First-principles data

Compound & Case & Method & Remark & Soft-mode wavenumber along a [cm^-1] & Frequency of the soft mode polarized along b [cm^-1] & Soft-mode wavenumber along c [cm^-1] & Soft-mode share of the a-axis lattice permittivity & Δε_soft/ε_ion along b & Soft-mode dielectric strength normalised to the sum over all polar phonons (E ∥ c) \\
\hline
Zn-substituted rutile TiO2 with interstitial hydrogen (16-f.u. supercell, 1 Zn_Ti, 2 H_i) & most stable configuration found, fully relaxed, P-1 symmetry, ideal rutile axes, a ≤ b & r2SCAN+rVV10 & this method missed its lab check; the rutile cell can't hold a distortion that may lower it; functionals disagree on whether it's polar; undoped rutile TiO2 comes out much too soft & 122 & 65 & 44 & 0.13 & 0.28 & 0.50 \\
rs-BaO (16-f.u. supercell, 1 Ba replaced with Ca) & fully optimized at 0 GPa, space group R3m, pseudocubic axes chosen so that a ≤ b ≤ c & PBEsol & the same calculation in r2SCAN+rVV10 missed its lab check; the cell is polar, so this may be a frozen ferroelectric's response & 96 & 96 & 96 & 0.49 & 0.49 & 0.49 \\
layered perovskite Sr5Ti4O13 (Ruddlesden-Popper) with 1 La and 1 Na in place of Sr for every 2 formula units & most stable configuration found, zero-stress relaxation, SG P1, axes a ≤ b as in the ideal Ruddlesden-Popper cell & PBEsol & the same calculation in r2SCAN+rVV10 missed its lab check; functionals disagree on whether it's polar; the cell is polar, so this may be a frozen ferroelectric's response; its symmetry isn't settled & 20 & 20 & 339 & 0.64 & 0.19 & 0.40 \\
a (101) superlattice of rutile TiO2 and GeO2 & 3 and 1 cation planes in turn, stress-free, space group P21/c, the ideal rutile cell's axes & PBEsol & the same calculation in r2SCAN+rVV10 missed its lab check; undoped rutile TiO2 comes out much too soft & 39 & 104 & 39 & 0.71 & 0.31 & 0.66 \\
Ruddlesden-Popper Ba4Ti3O10 & (001) film at -2% biaxial strain, space group I4/mmm, the ideal Ruddlesden-Popper cell's axes a ≤ b & LDA & the same calculation in r2SCAN+rVV10 missed its lab check; functionals disagree on whether it's polar; the soft mode is very sensitive to the pseudopotentials; r2SCAN+rVV10 missed a lab check of how strain shifts anatase's soft mode & 129 & 129 & 116 & 0.65 & 0.65 & 0.29 \\
perovskite superlattice with CaTiO3 and CaZrO3 layered parallel to the (111) plane & layers 1 and 1 cation planes thick, unstressed P21/c cell, pseudo-cubic axes ordered a ≤ b ≤ c & r2SCAN+rVV10 & this method missed its lab check & 119 & 191 & 191 & 0.26 & 0.35 & 0.35 \\
Ruddlesden-Popper Sr5Ti4O13 with 4 Sr replaced by Pb per 2 formula units & lowest-energy configuration located, stress-free cell, space-group symmetry P-1, ideal RP axes chosen with a ≤ b & PBEsol & the same calculation in r2SCAN+rVV10 missed its lab check & 47 & 141 & 39 & 0.28 & 0.22 & 0.61 \\
anatase-type TiO2 with Ti-site co-doping by 1 In and 1 Ta per 16 formula units & most stable configuration found, fully relaxed, Pm symmetry, ideal anatase axes, a ≤ b & r2SCAN+rVV10 & this method missed its lab check; functionals disagree on whether it's polar & 47 & 102 & 313 & 0.22 & 0.12 & 0.17 \\